Calculated properties

Task: estimate the r2SCAN with HSE06 band edges result for Si on O's site in Cu2O [Pn-3m] (remark: spin-orbit coupling matters here, and is left out; a charge may not be stable; the carriers probably lie mostly on the host's atoms).
Answer: acceptor ionization energy (-/0) 1.55 eV, (-/0) CTL below the CBM 0.48 eV, (2-/-) CTL above the VBM 1.79 eV and (2-/-) CTL below the CBM 0.24 eV

Task: estimate the optB86b-vdW result for an antiparallel bilayer of MoSe2 on WSe2 sliding from AbA BaB to AbA CbC stacking (stacking listed bottom to top, anions in uppercase, layers strained to a common in-plane lattice constant) (remark: not checked against measurements).
Answer: lattice constant 3.294 Å, change in the electrostatic potential step (top vacuum minus bottom vacuum) 1.1 mV and switchable 2D polarization (half the absolute change in out-of-plane dipole moment per unit area) 0.005 pC/m

Task: estimate the RPBE//r2SCAN+rVV10 result for hydroxylated β-Ga2O3(010) (5.8 terminal and 5.8 bridging OH/nm²) after adsorption of 1.5 HCl/nm² (1.37 nm² surface cell).
Answer: shift of the vacuum level from the unmodified surface, relative to the potential deep in the slab 0.13 eV

Q: What does r²SCAN give for interstitial F in amorphous In-Ga-Zn oxide (In:Ga:Zn = 1:3:2) (at a site where it rests at charge -1 as a fluoride ion, with F bonded to Ga at 1.98 Å, In at 2.37 Å, Fermi level at the conduction band minimum, against ½F2) (remark: a learned potential made the glass; not checked against measurements; one site in one model)?
A: The formation energy at charge -1 is -2.95 eV.

Q: What does r²SCAN give for Ge (Fd-3m) with Bi on 3.12% of the Ge sites (1.4×10²¹ cm⁻³) (periodic array of neutral dopants, at the undoped r2SCAN lattice, no spin-orbit coupling, conduction band edge taken at L) (remark: the same calculation in HSE06 missed its lab check; the sampled k-points may miss some valleys)?
A: The optical gap widening in a charged cell of the undoped host with as many extra electrons and a uniform positive background is 0.621 eV, the optical mass m_opt with the donors replaced by host atoms and jellium at the same free-electron count is 0.201 mₑ and the bare plasma energy of the jellium-doped host at the same electron density is 3.06 eV.

Task: estimate the RPBE//rev-vdW-DF2 result for the bond scission of adsorbed CFO that gives CF* and O* on rhodium (111) (remark: not checked against measurements).
Answer: ΔE_rxn (species adsorbed separately) -0.08 eV

Q: What does PBE0-D3(BJ)//ωB97X-D3(BJ) give for the gas-phase ion-pair formation e⁻ + GeH2(tBu) → GeH2⁻ + tBu⁺ + e⁻ (remark: not checked against measurements)?
A: The thermochemical threshold at 0 K is 7.38 eV.

Q: What does TASK give for missing O atom with N added, near the boundary of amorphous Al2O3 on amorphous InGaZn4O7 (0.1 Å from interface 1 on the amorphous Al2O3 side) (remark: one site in one model; the glass itself may hold the carrier; includes a wider rearrangement of the stack; the same calculation in HSE06 missed its lab check)?
A: The +2/+1 CTL referenced to the VBM of amorphous InGaZn4O7 is 0.61 eV and the +2/-1 CTL referenced to the VBM of amorphous InGaZn4O7 is 0.63 eV.

Task: estimate the r2SCAN+rVV10 result for AlCl3 adsorbed on bare Pd(111) (coverage 0.95 per nm², intact).
Answer: surface distortion energy 0.07 eV, E_def(adsorbate) 0.89 eV, adsorbate-surface interaction energy E_int at the adsorbed geometry -3.31 eV, ΔE_c,nl on adsorption (nonlocal dispersion term) -0.55 eV, zero-point energy change upon adsorption (ΔZPE) 0.00 eV and ω_max of the adsorbate (harmonic) 473 cm⁻¹

Q: What does HSE06 on r2SCAN+rVV10 geometries give for a free-standing (110) film of 3 cation layers cut from zinc blende (F-43m) GaN (indices defined for lattice constants 4.5, 4.5, 4.5 Å, nothing adsorbed) (remark: not checked against measurements; the k-mesh can miss a band edge)?
A: The mean electron affinity χ of the two faces, referenced to the bulk conduction band minimum is 3.39 eV.

Q: What does r2SCAN+rVV10 give for HBr adsorbate on a clean TiSi2(001) substrate (C54 phase) (coverage 0.64 × 10¹⁴ cm⁻², molecular state) (remark: the thin slab distorts; the surface is metastable, as it has a lower form; at best metastable, as a reacted form is lower in r2SCAN+rVV10)?
A: The surface distortion energy is 0.02 eV, the E_def(adsorbate) is 0.00 eV, the adsorbate-surface interaction energy E_int at the adsorbed geometry is -0.61 eV, the ΔE_c,nl on adsorption (nonlocal dispersion term) is -0.17 eV, the zero-point energy change upon adsorption (ΔZPE) is 0.03 eV and the ω_max of the adsorbate (harmonic) is 2420 cm⁻¹.

Q: What does PBE0-D3(BJ)/SMD//B3LYP-D4 with no outer waters and a literature proton hydration energy give for the acid dissociation [Cu(C4H5O6)(H2O)5]⁺ ⇌ [Cu(C4H4O6)(H2O)3] + 2 H2O + H⁺ in water (ligand, in any protonation state: L-tartrate) (remark: the same calculation in ωB97M-V/SMD missed its lab check; the method's mean absolute error on like measurements is 4.1 log units)?
A: The pKa (25 °C) is -0.8.